Crystal  Space group  System  Theory  Remark  Result
HfTiPt<sub>9</sub>In  I4/mmm  -  DFT (PBEsol)  -  volume 15.5 Å³/atom
Ti<sub>4</sub>C<sub>3</sub>N  Pm-3m  neutral missing titanium atom (next to 6 C), supercell size: 32 atoms, reference: pure elements  r2SCAN meta-GGA  -  formation energy 8.29 eV
CaMg<sub>2</sub>AsSb  P3m1  neutral missing magnesium atom (7-fold site), supercell size: 45 atoms, reference: pure elements  TM  doubtful: it includes the strain energy of another functional's geometry  formation energy 2.55 eV
ZrHg  P4/mmm  -  DFT (PBEsol)  -  density of states within about 0.4 eV of the Fermi level 0.945 states/eV per atom; elastic constant C11 118.2 GPa; elastic constant C12 120.0 GPa; elastic constant C13 102.9 GPa; elastic constant C33 173.2 GPa; elastic constant C44 77.48 GPa